Simulation summary

Formula & Space group & Case & Method & γ$_{surf}$ [J/m^2] \\
\hline
cristobalite-like GeSe$_2$ & I$\bar{4}$2d, no. 122 & (101) surface & r2SCAN+rVV10 & 0.55 \\
tetragonal KSr$_3$Ta$_4$O$_{12}$ & P4/mmm, no. 123 & (110) surface & DFT (r2SCAN) & 1.26 \\
Zn$_2$CsAs$_2$ & I4/mmm, #139 & (1 1 4)-oriented surface & DFT (r2SCAN) & 0.42 \\
rhombohedral HgIn$_2$Te$_4$ & R3, no. 146 & (11$\bar{2}$0) surface & r2SCAN+rVV10 & 0.36 \\
WMoS4 & P-6m2 & (0001) surface & r2SCAN+rVV10 & 0.18 \\
MgCd2Sb6 & I4122 & (112) surface & r2SCAN+rVV10 & 0.57 \\
hexagonal Zr$_3$B$_4$N & P$\bar{6}$m2, no. 187 & (10$\bar{1}$2) surface & DFT (r2SCAN) & 3.09 \\
hexagonal InGa$_3$N$_4$ & P6$_3$mc, no. 186 & (10$\bar{1}$0) surface & DFT (r2SCAN) & 1.63 \\